Simulation summary

We ran PET-OMat-S+D3(BJ) (machine-learned potential) on 1T-tin diselenide (+0.75% uniaxial strain along [11-20]) and found that its wavenumber of the lowest-lying optical phonon at the Brillouin zone centre (negative if imaginary) is 120.7 cm-1.
When PbSeO3 (P21/m) is calculated with r2SCAN+rVV10, the wavenumber of the lowest-lying optical phonon at the Brillouin zone centre (negative if imaginary) is 54.38 cm-1.
We ran r²SCAN on ordered GaP0.5Sb0.5 (P3m1) and found that its wavenumber of the lowest-lying optical phonon at the Brillouin zone centre (negative if imaginary) is 50.69 cm-1.
When TiSi (Cmmm) (-3.6% uniaxial strain along [001]) is calculated with GGA-PBEsol, the wavenumber of the lowest-lying optical phonon at the Brillouin zone centre (negative if imaginary) is 153.0 cm-1.
When PbSiO4 (I-4m2) (on the lattice of GeSiO4) is calculated with GGA-PBEsol, the wavenumber of the lowest-lying optical phonon at the Brillouin zone centre (negative if imaginary) is -154.2 cm-1 and the orientationally averaged electronic relative permittivity ε_r,∞ is 3.912.
We ran SevenNet-0 (machine-learned potential) on Ag2Au2TeSe (Amm2) and found that its wavenumber of the lowest-lying optical phonon at the Brillouin zone centre (negative if imaginary) is 27.26 cm-1.
We ran GGA-PBE on beta′-NbRu and found that its wavenumber of the lowest-lying optical phonon at the Brillouin zone centre (negative if imaginary) is 126.7 cm-1.
We ran CHGNet 0.3.0 (machine-learned potential) on L12 FePd3 (Pm-3m) and found that its wavenumber of the lowest-lying optical phonon at the Brillouin zone centre (negative if imaginary) is 92.89 cm-1.
We ran PET-OMat-S (machine-learned potential) on In5Ga2P4As3 (R3m) and found that its wavenumber of the lowest-lying optical phonon at the Brillouin zone centre (negative if imaginary) is 27.81 cm-1.
We ran PET-OMat-S+D3(BJ) (machine-learned potential) on zinc-blende gallium antimonide (F-43m) (+1.5% biaxial strain in the (110) plane, other dimensions held) and found that its wavenumber of the lowest-lying optical phonon at the Brillouin zone centre (negative if imaginary) is 212.8 cm-1.
We ran rigid-ion Morse (force field) on cubic calcium stannate and found that its wavenumber of the lowest-lying optical phonon at the Brillouin zone centre (negative if imaginary) is -37.85 cm-1.
When antifluorite lithium selenide is calculated with GGA-PBE, the wavenumber of the lowest-lying optical phonon at the Brillouin zone centre (negative if imaginary) is 272.4 cm-1, the orientationally averaged electronic relative permittivity ε_r,∞ is 4.348, the static refractive index n(0) averaged over directions is 2.085 and the refractive index difference n_e − n_o is 0.000.
We ran r²SCAN on Al2NP (P3m1) and found that its wavenumber of the lowest-lying optical phonon at the Brillouin zone centre (negative if imaginary) is 159.5 cm-1.
When B2 LaHg (-1.5% biaxial strain in the (001) plane) is calculated with r²SCAN, the wavenumber of the lowest-lying optical phonon at the Brillouin zone centre (negative if imaginary) is 74.76 cm-1.
When Na4CdTl3 (P-4m2) is calculated with GGA-PBEsol, the wavenumber of the lowest-lying optical phonon at the Brillouin zone centre (negative if imaginary) is 30.39 cm-1.
When zinc silicon nitride (ZnSiN2) (R3m) (+1.6% biaxial strain in the (0001) plane, other dimensions held) is calculated with PET-MAD-S 1.6+D3(BJ) (machine-learned potential), the wavenumber of the lowest-lying optical phonon at the Brillouin zone centre (negative if imaginary) is 184.1 cm-1.